First-principles data

DFT (PBE) predicts that N replacing O (6-fold site) in A-type yttrium sesquioxide (P-3m1, no. 164) (+1% (0001) epitaxial strain, dopant fraction 1/18) has a substitution energy of 5.21 eV. DFT (LDA) gives tetragonal lanthanum orthovanadate a formation energy of -3.28 eV/atom. PET-OMAD-S+D3(BJ) (machine-learned potential) predicts that a sheet of Sb2Se2Te (R3m) (1 layer) has a cleavage energy of 0.72 J/m2. PET-MAD-S 1.6 (machine-learned potential) predicts that In replacing Cd (next to 1 F and 3 O) in LiCd5O3F5 (R3m, no. 160) (on 1 of 10 sublattice sites) has a substitution energy of -1.03 eV. MACE-MPA-0 (machine-learned potential) gives PdNiSi2 (Pmn21) a bulk modulus of 159 GPa. WC gives L12 Ni3Fe (remark: doubtful) a mean Fermi velocity of 2.941 10⁵ m/s. DFT (PBE) gives a neutral Co monovacancy in O3-type sodium cobalt oxide (28-atom supercell) a net spin moment of the cell of 2.997 μB and a largest spin moment on one atom of 0.355 μB. DFT (LDA) predicts that SnPbS2 (P4/mmm, no. 123) has a volume of 24.1 Å³/atom.